When a complex of Nb replacing Zr and Ga replacing Zr (Nb_Zr–Ga_Zr) in monoclinic zirconia [P2_1/c, no. 14] (charge +1, spin 1/2, about C1 symmetry, nucleus: O with 3 Zr at 2.04 to 2.20 Å, 2.73 Å from the atom with the most spin) is calculated with HSE06 (remark: a lower, rearranged state exists), the ¹⁷O A-tensor eigenvalue of smallest magnitude is -1.35 MHz, the intermediate-magnitude principal value of the ¹⁷O hyperfine tensor is -1.74 MHz, the ¹⁷O principal hyperfine coupling constant (largest in magnitude) is -27.0 MHz and the core-polarization contribution to the ¹⁷O isotropic hyperfine coupling constant is 7.09 MHz.
We ran HSE06 on a complex of an Al vacancy defect and Ga replacing Al (v_Al–Ga_Al) in α-alumina (charge -1, spin 1, about C1 symmetry, nucleus: O with 4 Al at 1.86 to 2.04 Å, 9.21 Å from the atom with the most spin) and found that its ¹⁷O A-tensor eigenvalue of smallest magnitude is 0.85 MHz, its intermediate-magnitude principal value of the ¹⁷O hyperfine tensor is 0.94 MHz, its ¹⁷O principal hyperfine coupling constant (largest in magnitude) is -28.6 MHz and its core-polarization contribution to the ¹⁷O isotropic hyperfine coupling constant is 8.14 MHz.
When a complex of Ga replacing Ge and Ga replacing Ge (Ga_Ge–Ga_Ge) in tetragonal germanium dioxide (charge 0, spin 1, about Cs symmetry, nucleus: O with 2 Ge at 1.86 to 1.87 Å and 1 Ga at 1.94 Å, 2.71 Å from the atom with the most spin, mean of 2 alike) is calculated with HSE06, the ¹⁷O A-tensor eigenvalue of smallest magnitude is -0.54 MHz, the intermediate-magnitude principal value of the ¹⁷O hyperfine tensor is 1.43 MHz, the ¹⁷O principal hyperfine coupling constant (largest in magnitude) is -6.61 MHz and the core-polarization contribution to the ¹⁷O isotropic hyperfine coupling constant is 2.39 MHz.
When a complex of N replacing O and F replacing O (N_O–F_O) in ferroelectric orthorhombic hafnium oxide (charge -1, spin 1/2, on the O site with 3 Hf at a mean 2.10 Å and the O site with 4 Hf at a mean 2.18 Å, about C1 symmetry, nucleus: O with 3 Hf at 2.03 to 2.15 Å, 2.15 Å from the atom with the most spin) is calculated with HSE06 (remark: this charge is never the stable one; the electron may be partly the host's own), the ¹⁷O A-tensor eigenvalue of smallest magnitude is -9.66 MHz, the intermediate-magnitude principal value of the ¹⁷O hyperfine tensor is -9.92 MHz, the ¹⁷O principal hyperfine coupling constant (largest in magnitude) is -26.0 MHz and the core-polarization contribution to the ¹⁷O isotropic hyperfine coupling constant is 3.71 MHz.
We ran HSE06 on F on O's site next to F on O's site in rutile TiO2 [P42/mnm] (charge +1, spin 1/2, about C1 symmetry, nucleus: O with 3 Ti at 1.90 to 2.03 Å, 2.03 Å from the atom with the most spin) (remark: this charge is never the stable one) and found that its ¹⁷O A-tensor eigenvalue of smallest magnitude is 1.23 MHz, its intermediate-magnitude principal value of the ¹⁷O hyperfine tensor is 7.27 MHz, its ¹⁷O principal hyperfine coupling constant (largest in magnitude) is 8.26 MHz and its core-polarization contribution to the ¹⁷O isotropic hyperfine coupling constant is -1.17 MHz.
When a complex of Li replacing Mg and B replacing Mg (Li_Mg–B_Mg) in MgO (magnesium oxide) (charge +1, spin 1/2, about Cs symmetry, nucleus: O with 6 Mg at 2.08 to 2.14 Å, 2.89 Å from the atom with the most spin, mean of 2 alike) is calculated with HSE06 (remark: HSE06, which gave the structure, may spread the hole too far), the ¹⁷O A-tensor eigenvalue of smallest magnitude is 3.61 MHz, the intermediate-magnitude principal value of the ¹⁷O hyperfine tensor is 3.63 MHz, the ¹⁷O principal hyperfine coupling constant (largest in magnitude) is -15.7 MHz and the core-polarization contribution to the ¹⁷O isotropic hyperfine coupling constant is 5.25 MHz.
We ran HSE06 on a complex of a H interstitial defect and Ga replacing Hf (H_i–Ga_Hf) in HfZrO4 (HZO) [Pc, no. 7] (polar orthorhombic phase, Hf and Zr in alternate (001) planes, charge -1, spin 1/2, about C1 symmetry, nucleus: O with 1 Ga at 1.87 Å, 1 Hf at 2.08 Å and 1 Zr at 2.13 Å, 1.87 Å from the atom with the most spin) (remark: this charge is never the stable one) and found that its ¹⁷O A-tensor eigenvalue of smallest magnitude is -48.8 MHz, its intermediate-magnitude principal value of the ¹⁷O hyperfine tensor is -48.9 MHz, its ¹⁷O principal hyperfine coupling constant (largest in magnitude) is -75.4 MHz and its core-polarization contribution to the ¹⁷O isotropic hyperfine coupling constant is 6.47 MHz.
We ran HSE06 on C on O's site next to Fe on Ga's site in beta-Ga2O3 [C2/m] (charge +1, spin 2, on the Ga site with 6 O at a mean 2.00 Å and the O site with 3 Ga at a mean 1.87 Å, about Cs symmetry, nucleus: O with 3 Ga at 1.83 to 2.08 Å and 1 Fe at 2.10 Å, 2.1 Å from the atom with the most spin, mean of 2 alike) (remark: may be spin-contaminated) and found that its ¹⁷O A-tensor eigenvalue of smallest magnitude is -7.60 MHz, its intermediate-magnitude principal value of the ¹⁷O hyperfine tensor is -8.28 MHz, its ¹⁷O principal hyperfine coupling constant (largest in magnitude) is -14.8 MHz and its core-polarization contribution to the ¹⁷O isotropic hyperfine coupling constant is 1.29 MHz.